Simulation summary

HSE06 gives ZrRuFeSn (F-43m, #216) a calculated direct band gap of 1.305 eV. r²SCAN predicts that BaPtIrGa2 (I-4m2) has a cell volume per atom of 21.0 A^3/atom. rev-vdW-DF2 predicts that ZrMoSnS6 (P3m1) has a calculated band-gap energy of 0.00 eV. r2SCAN+rVV10 gives Cu<sub>3</sub>Ni<sub>3</sub>Cd<sub>2</sub> (Pmmm, #47) (constrained to the Pt<sub>3</sub>Ni<sub>3</sub>Cd<sub>2</sub> lattice) an electronic DOS in a window of about ±0.2 eV centered on the Fermi energy of 0.615 states/eV per atom.